Q: What does PET-OMat-S (machine-learned potential) give for a neutral indium-on-antimony antisite defect (In_Sb) (site 1 of 4) in In5AlAs2Sb4 (Pm) (relative to the pure elements, supercell of 24 atoms)?
A: The defect formation enthalpy ΔH_f is 1.37 eV.

Task: estimate the PBEsol result for Hf2Si (I4/mcm).
Answer: DOS near E_F (about ±0.2 eV) 0.410 states/eV per atom

Q: What does HSE12s give for Hf2CuZn6 (P-3m1)?
A: The calculated band gap is 0.00 eV.

Task: estimate the WC result for CsKTl2Se4 (I422).
Answer: E_form -0.65 eV per atom

Q: What does PBEsol give for a tantalum substitutional on antimony (Ta_Sb) in famatinite (Cu3SbS4) (1 of 4 replaced)?
A: The DOS near E_F (about ±0.4 eV) is 0.298 states/eV per atom.

Q: What does HSE06 give for MgCdZnSeS2 (C2)?
A: The calculated band gap is 2.82 eV.

Task: estimate the HISS result for Fe4Ni5(100) surface (I4/mmm) (7.5-Å-thick slab) (remark: doubtful: it includes the strain energy of another functional's geometry).
Answer: surface energy per unit area 1.74 J/m^2

Q: What does PBEsol give for CoPtCu2(110) surface (P4mm) (3.8-Å-thick slab)?
A: The surface energy per unit area is 2.20 J/m^2.

Q: What does HSE06 give for an aluminum substitutional on germanium (Al_Ge) (site 2 of 4) in Zr2CuGe4 (Cmcm) (dopant: Al, 12.5%)?
A: The DOS near E_F (about ±0.4 eV) is 0.275 states/eV per atom.

Task: estimate the SevenNet-0+D3(BJ) (machine-learned potential) result for Sb2S2Te (R3m).
Answer: E_form -0.29 eV per atom

Q: What does PBEsol give for a cadmium substitutional on gold (Cd_Au) (site 1 of 3) in La2Au4Ga3Si (C222) (1 of 12 replaced) (remark: doubtful: it relaxed to a cell whose proportions differ from the given one's by over 8%)?
A: The DOS near E_F (about ±0.4 eV) is 0.481 states/eV per atom.

Q: What does r²SCAN give for a zirconium substitutional on hafnium (Zr_Hf) in ScHf2Pt9 (P4/mmm) (1 of 8 replaced)?
A: The substitution energy is 0.14 eV.

Task: estimate the WC result for Ti3InN (C2/m).
Answer: DOS near E_F (about ±0.2 eV) 0.678 states/eV per atom

Task: estimate the N12 result for YRhSb(110) surface (F-43m) (9.1-Å-thick slab).
Answer: work function Φ 3.14 eV

Task: estimate the PBEsol result for BaCd (Pmma).
Answer: Θ_D (elastic) 153.2 K

Q: What does r²SCAN give for V3C(100) surface (Pnma) (8.2-Å-thick slab)?
A: The DOS near E_F (about ±0.2 eV) is 0.831 states/eV per atom.